Computed values

Calculations on a pair made of a substitutional nitrogen atom and a substitutional indium atom in α-Ge (at the measured lattice, charge -1, spin 1/2, about C3v symmetry, nucleus: Ge with 4 Ge at 2.45 to 2.48 Å, 4.21 Å from the atom with the most spin, mean of 6 alike) with PBEsol on HSE06 geometries (remark: the cell is far too small for this state; sensitive to the k-mesh; rough, as it's sensitive to the k-mesh; the isotropic part lacks core polarization) yield an isotropic ⁷³Ge hyperfine coupling a of -18.7 MHz and an axial ⁷³Ge hyperfine coupling b (A∥ = a + 2b) of -0.44 MHz. With DFT-HSE06, we obtain for a zinc-on-germanium substitution in rutile GeO$_{2}$ (charge -1, spin 1/2, about D2h symmetry, nucleus: Ge with 6 O at 1.87 to 1.91 Å, 5.32 Å from the atom with the most spin, mean of 4 alike) (remark: the isotropic part lacks core polarization) an isotropic ⁷³Ge hyperfine coupling a of 0.72 MHz and an axial ⁷³Ge hyperfine coupling b (A∥ = a + 2b) of -0.03 MHz.